A C atom (in a molecule with no bond to the surface; bonded to H and 2 C; one of 3 alike) of intact adsorbed pyridine on (101) surface of α-cristobalite SiO2 with a single-silanol density of 4.9 nm⁻² (areal coverage of 0.61 per square nanometer) was studied in HSE06 ΔSCF on r2SCAN+rVV10 geometries (remark: its lab check passed, but had no case like this), where its binding energy Eb of the carbon 1s level with respect to the vacuum level of the surface without adsorbates (calibrated to one measured line) equals 290.82 eV.
A C atom (bonded to H, 2 C and Co; one of 5 alike) of intact adsorbed CoCp(CO)2 on clean Ru(0001) (areal coverage of 0.99 per square nanometer) was studied in PBEsol ΔSCF on r2SCAN+rVV10 geometries (remark: its lab check passed, but had no case like this; at best metastable, as a reacted form is lower), where its binding energy of the C 1s photoemission line (zero at the Fermi level, calibrated using one measured line) equals 284.49 eV.